[DFT (LDA)] ordered Hf0.25Zr0.75C in Pm-3m: near-Fermi-level density of states (DOS, window half-width ≈ 0.2 eV) = 0.136 states/eV per atom
[DFT-PBEsol] Ni4FePr in P-6m2: near-Fermi-level density of states (DOS, window half-width ≈ 0.2 eV) = 2.479 states/eV per atom, degree of spin polarisation around E_F = 40.26 %, maximum spin magnetic moment on a single atom = 2.121 Bohr magnetons
[DFT-PBE] ordered Ta2.5Nb0.5Sb in P-4m2, biaxially strained by -2% in the (001) plane: near-Fermi-level density of states (DOS, window half-width ≈ 0.2 eV) = 0.359 states/eV per atom, ΔE vs. the undeformed cell = 19.54 meV atom⁻¹, mean in-plane stress (negative in compression) = -8.610 GPa
[DFT (r2SCAN)] AuCu3-type Ga3Sc: near-Fermi-level density of states (DOS, window half-width ≈ 0.2 eV) = 0.417 states/eV per atom
[DFT-PBEsol] Ti4CN3 in Pmmm, biaxially strained by +4.5% in the (001) plane, cell otherwise fixed: near-Fermi-level density of states (DOS, window half-width ≈ 0.2 eV) = 0.416 states/eV per atom, ΔE vs. the undeformed cell = 74.82 meV atom⁻¹, mean in-plane stress (negative in compression) = 25.86 GPa
[WC] Pt2Al3 in P-3m1, at 15 GPa: near-Fermi-level density of states (DOS, window half-width ≈ 0.2 eV) = 0.164 states/eV per atom
[PW91] FeI2, sheet, +2.4% biaxial strain in its plane: near-Fermi-level density of states (DOS, window half-width ≈ 0.2 eV) = 1.180 states/eV per atom, degree of spin polarisation around E_F = -99.98 %, maximum spin magnetic moment on a single atom = 3.316 Bohr magnetons, ΔE vs. the undeformed cell = 6.374 meV atom⁻¹, average in-plane stress (tensile positive) = 0.929 N/m
[DFT-PBEsol] HfZrTi2N4 in C2/m: near-Fermi-level density of states (DOS, window half-width ≈ 0.2 eV) = 0.383 states/eV per atom
[rSCAN] AlCu2Ag2 in R3m (remark: doubtful: the k-mesh, or the interpolation on it, may be too coarse): near-Fermi-level density of states (DOS, window half-width ≈ 0.2 eV) = 0.256 states/eV per atom
[DFT (LDA)] Zr2HfSnTe8, sheet, -1.6% biaxial strain in its plane (remark: doubtful): near-Fermi-level density of states (DOS, window half-width ≈ 0.2 eV) = 0.321 states/eV per atom
[DFT-PBE] TaS2, nanosheet, strained +1.6% along both in-plane axes: near-Fermi-level density of states (DOS, window half-width ≈ 0.2 eV) = 0.788 states/eV per atom, ΔE vs. the undeformed cell = 7.777 meV atom⁻¹, average in-plane stress (tensile positive) = 2.368 N/m
[vdW-DF-cx] ZnCd2Te3 in P-3m1: near-Fermi-level density of states (DOS, window half-width ≈ 0.2 eV) = 0.430 states/eV per atom
[DFT-PBEsol] SnAuZnLi in F-43m: near-Fermi-level density of states (DOS, window half-width ≈ 0.2 eV) = 0.239 states/eV per atom
[DFT-PBEsol] InPd5As in P4/mmm, biaxially strained by -3% in the (001) plane: near-Fermi-level density of states (DOS, window half-width ≈ 0.2 eV) = 0.159 states/eV per atom, ΔE vs. the undeformed cell = 25.26 meV atom⁻¹, mean in-plane stress (negative in compression) = -8.622 GPa
[PW91+SOC] SnSi3CGe3 in Amm2, uniaxial strain ∥ [010]: +2%, transverse dimensions constant: near-Fermi-level density of states (DOS, window half-width ≈ 0.2 eV) = 0.249 states/eV per atom
[DFT (r2SCAN)] CaCuO2 in Cmcm, on the lattice of SrCuO2: near-Fermi-level density of states (DOS, window half-width ≈ 0.2 eV) = 0.177 states/eV per atom
[DFT-PBE] TaTi2KO6 in P4mm, using the KSc2TaO6 cell parameters: near-Fermi-level density of states (DOS, window half-width ≈ 0.2 eV) = 0.214 states/eV per atom, degree of spin polarisation around E_F = 66.12 %
[DFT (r2SCAN)] VTiZrN3 in P3m1, biaxially strained by -3% in the (11-20) plane: near-Fermi-level density of states (DOS, window half-width ≈ 0.2 eV) = 0.491 states/eV per atom
[GFN1-xTB (tight binding)] Ge4SiC3 in P3m1: near-Fermi-level density of states (DOS, window half-width ≈ 0.2 eV) = 0.215 states/eV per atom
[DFT-PBEsol] Fe4As in Pm-3m: near-Fermi-level density of states (DOS, window half-width ≈ 0.2 eV) = 1.139 states/eV per atom, degree of spin polarisation around E_F = -71.21 %, maximum spin magnetic moment on a single atom = 3.093 Bohr magnetons
[DFT-PBEsol] Cu6GaPb in Pmm2, -1% uniaxial strain along [100]: near-Fermi-level density of states (DOS, window half-width ≈ 0.2 eV) = 0.291 states/eV per atom, ΔE vs. the undeformed cell = 0.394 meV atom⁻¹, σ (uniaxial, tension positive) = -0.996 GPa
[AM05] ReTa in Cmmm: near-Fermi-level density of states (DOS, window half-width ≈ 0.2 eV) = 0.509 states/eV per atom, ⟨v_F⟩ = 7.028 10⁵ m/s
[MS2] MoReSe3S, sheet, +2.4% uniaxial strain along a shortest lattice vector: near-Fermi-level density of states (DOS, window half-width ≈ 0.2 eV) = 0.524 states/eV per atom
[revTPSS] W3Nb in Cmmm: near-Fermi-level density of states (DOS, window half-width ≈ 0.2 eV) = 0.402 states/eV per atom
[DFT-PBEsol] FeBiO3 in R3c (remark: not the ground state): near-Fermi-level density of states (DOS, window half-width ≈ 0.2 eV) = 0.604 states/eV per atom, maximum spin magnetic moment on a single atom = 2.795 Bohr magnetons; vs expt.: ordered moment 3.75 μB (R3c, for Fe)
[rev-vdW-DF2] Pt2Ge in P63/mmc: near-Fermi-level density of states (DOS, window half-width ≈ 0.2 eV) = 0.594 states/eV per atom
[DFT (LDA)] Mo2Si3C5 in P3m1: near-Fermi-level density of states (DOS, window half-width ≈ 0.2 eV) = 0.339 states/eV per atom
[TPSS] Ti2CN in R-3m: near-Fermi-level density of states (DOS, window half-width ≈ 0.2 eV) = 0.328 states/eV per atom, ⟨v_F⟩ = 6.010 10⁵ m/s
[DFT (r2SCAN)] MoTaC2 in P4/mmm: near-Fermi-level density of states (DOS, window half-width ≈ 0.2 eV) = 0.446 states/eV per atom, ⟨v_F⟩ = 7.151 10⁵ m/s, Hill shear modulus = 195.5 GPa, Hill Young's modulus E_H = 492.3 GPa, elastic stiffness coefficient c11 = 591.1 GPa, elastic stiffness coefficient c12 = 263.0 GPa
[DFT (LDA)] RuScP in P-62m, biaxially strained by -2% in the (0001) plane: near-Fermi-level density of states (DOS, window half-width ≈ 0.2 eV) = 0.339 states/eV per atom
[WC] Co4YLaP4 in C2/m, ferromagnetic (110) planes stacked antiferromagnetically: near-Fermi-level density of states (DOS, window half-width ≈ 0.2 eV) = 1.214 states/eV per atom, maximum spin magnetic moment on a single atom = 0.001 Bohr magnetons
[LDA (VWN)] CoMn in P-6m2, [0001] axis strained uniaxially by -1.5%: near-Fermi-level density of states (DOS, window half-width ≈ 0.2 eV) = 1.270 states/eV per atom, ⟨v_F⟩ = 3.217 10⁵ m/s